Calculated properties

1. β-Bi2O3, -1% (001) biaxial strain: r²SCAN CBM effective mass 0.32 m₀
2. monoclinic Hf2TiTe6 in No. 12: r²SCAN+D3(BJ) mass per unit volume 7.314 g/cm³, average nearest-neighbor distance 2.823 Å, lattice parameter a 15.04 Å, unit-cell edge length b 3.902 Å, cell length c 9.521 Å, interaxial angle β in the conventional cell 108.0 degrees
3. trigonal SnTe2 in No. 164: PET-OMAD-S (machine-learned potential) lowest ω_opt(Γ) (< 0 if imaginary) 106.1 1/cm
4. cubic ordered Cd0.25Hg0.75S in No. 215, -3% (110) biaxial strain: HSE06 calculated direct band gap 0.779 eV
5. monoclinic Hf2Te3SeCl4 in No. 8: r²SCAN-L CBM effective mass 0.39 m₀
6. K2NiF4-type Rb2ZnF4: HSE06 calculated direct band gap 7.742 eV, hole effective mass (harmonic mean over directions) 1.258 m₀
7. Sc4Ir3 in R-3m, +1% uniaxial strain along [11-20], other dimensions held: HSE06 calculated band gap 0.0 eV
8. Y2Co4Si3P in P4mm, no spin: HSE06 calculated band gap 0.0 eV
9. orthorhombic Rb2TlBr3 in No. 71: PBEsol (remark: without LO-TO splitting) highest phonon wavenumber at q = 0 (without LO–TO splitting) 102 1/cm
10. tetragonal SrZn6 in No. 123: MS2 density of electronic states g(E) within roughly 0.2 eV on either side of the Fermi level 0.497 states/eV per atom
11. tetragonal ordered AlAs0.8Sb0.2 in No. 82, ε_[001] = +2.25%, uniaxial: HSE06 atomic volume 24 Å³/atom
12. Zr2Sn3Se10 in C2/m, +0.8% uniaxial strain along [010]: r²SCAN+D3(BJ) lattice parameter a 14.01 Å, unit-cell edge length b 3.835 Å, cell length c 14.69 Å, mass per unit volume 5.594 g/cm³, average nearest-neighbor distance 2.684 Å, shortest Zr nearest-neighbour distance 2.641 Å
13. Cd3Zn2SSe4 in R3m: PBEsol heat of formation -0.6 eV per atom
14. orthorhombic Ga5BP4Sb2 in No. 25: r²SCAN (remark: doubtful: the gap is so narrow that the bands may be crossed or inverted) calculated band gap 0.1 eV
15. monoclinic Y2WO6 in No. 12: mBJ (remark: doubtful) CBM effective mass 1.41 m₀
16. trigonal ordered Hg0.75Zn0.25S0.5Te0.5 in No. 156, (0001) in-plane biaxial strain of +2.4%, no out-of-plane cell relaxation: MS2 calculated band gap 0.0 eV
17. Mg6ZnAl in P4/mmm: PET-OMAD-S (machine-learned potential) atomic volume 20 Å³/atom
18. cubic CrTl in No. 227: HSE06 heat of formation 0.3 eV per atom
19. orthorhombic SrLuCuS2Se in No. 63: r²SCAN CBM effective mass 0.63 m₀
20. tetragonal Y4CGe2 in No. 139: r²SCAN calculated band gap 0.0 eV
21. tetragonal V5RuFe4 in No. 123: PBEsol magnetization M 0.4 μB per atom
22. tetragonal BaRhRuSn2 in No. 129: r²SCAN (remark: doubtful: the k-mesh, or the interpolation on it, may be too coarse) density of electronic states g(E) within roughly 0.2 eV on either side of the Fermi level 0.684 states/eV per atom
23. rhombohedral BaTiP2 in No. 166: PET-MAD-S 1.6 (machine-learned potential) C44 62.81 GPa, isotropic Poisson ratio (VRH) 0.229, polycrystalline longitudinal sound velocity 5.561 km/s, polycrystalline shear wave velocity 3.297 km/s, Debye temperature from elastic constants 383.1 K
24. monoclinic MnFe5CoGe in No. 10, +1% (100) biaxial strain: PBEsol+DMFT calculated band gap 0.0 eV
25. trigonal V2Ti4C3N3 in No. 156: HSE06 magnetization M 0.2 μB per atom
26. rhombohedral CsICl6 in No. 148: PBEsol (remark: doubtful) CBM effective mass 1.15 m₀
27. rhombohedral Ba2AuO2F in No. 166: PBEsol (remark: doubtful) hole effective mass (harmonic mean over directions) 3.707 m₀
28. trigonal Ga2Al2NP3 in No. 156: r²SCAN calculated direct band gap 0.578 eV
29. orthorhombic Au2SiSe2S in No. 36: vdW-DF2 hole effective mass (harmonic mean over directions) 0.886 m₀
30. rhombohedral Ge2MnTe4 in No. 166, +0.5% (0001) biaxial strain: rev-vdW-DF2 atomic volume 27 Å³/atom
31. triclinic ZnInGaSe3Te in No. 1, P1 ordering, 67% unlike pairs: PBEsol hole effective mass (harmonic mean over directions) 0.234 m₀, total energy with respect to the P1 configuration with 100% unlike-atom pairs 5.615 meV per atom
32. cubic Rb2CuRhF6 in No. 225: HSE06 CBM effective mass 0.98 m₀